rhombohedral InCaSeS [R3m, #160] by r2SCAN meta-GGA -> volume 24.7 Å³ per atom
cubic Rh7Mn [Fm-3m, #225] by r2SCAN meta-GGA -> volume 13.7 Å³ per atom
tetragonal CaCsP [P4/nmm, #129] by HSE06 hybrid DFT -> volume 35.0 Å³ per atom
rhombohedral C3Ge3Si2 [R3m, #160] by r2SCAN meta-GGA -> volume 14.7 Å³ per atom